MgZr2H6 (R-3m), element: H; r2SCAN, harmonic; root-mean-square displacement of H along one axis at 298 K by r2SCAN 0.135 Å